DFT results

monoclinic hafnium(IV) oxide in P2₁/c, pair made of a H interstitial and a Sr-for-Hf substitution (Hᵢ–Sr(Hf)), total spin moment of 1 μB in the -2 charge state and 0 μB in the -3 charge state
functional: HISS + one-dimensional multiphonon theory with HSE06 coupling
remark: one charge is never the lowest (negative U); the pair isn't bound at some charges; one vibration describes it poorly; depends on where the coupling is taken; such values missed their lab check badly, and real capture can be far faster
direct MPE electron capture cross section at room temperature (initial charge -2): 1.6e-19 cm²